Simulation summary

| Crystal | Symmetry | Theory | Remark | Result |
|---|---|---|---|---|
| fluorite-type CoSi₂ | - | PBEsol+DMFT | - | largest long-lived d-shell local moment in the paramagnetic state 0.000 μB; highest instantaneous on-site magnetic moment of the d electrons 1.273 μB; mass enhancement m*/m 1.107 |
| RuCo₄InGa₂ | I4/mmm | PBEsol+DMFT | - | largest long-lived d-shell local moment in the paramagnetic state 0.392 μB; highest instantaneous on-site magnetic moment of the d electrons 1.577 μB; mass enhancement m*/m 1.595 |
| TiTaCN | R3m | PBEsol+DMFT | - | largest long-lived d-shell local moment in the paramagnetic state 0.035 μB; highest instantaneous on-site magnetic moment of the d electrons 1.502 μB |
| Ni₄ZnO₅ | C2/m | PBEsol+DMFT | not the ground state | largest long-lived d-shell local moment in the paramagnetic state 1.882 μB; highest instantaneous on-site magnetic moment of the d electrons 1.911 μB |